With HSE06 on r2SCAN geometries, we obtain for an O atom (bonded to 3 Ga at 1.85 to 2.02 Å) in amorphous Ga2O3 (a-Ga2O3) (defect-free, quenched sample 2) (remark: such values missed their lab check; a learned potential made the glass) a quadrupole coupling C_Q of ¹⁷O of 5.57 MHz.
With DFT (r2SCAN), we obtain for an O atom (bonded to 1 In, 1 Ga and 2 Zn at 1.85 to 2.53 Å) in amorphous InGaZnO4 (defect-free, quenched sample 8) (remark: such values missed their lab check; a learned potential made the glass) a quadrupole coupling C_Q of ¹⁷O of -2.85 MHz and a field-gradient asymmetry η of 0.66.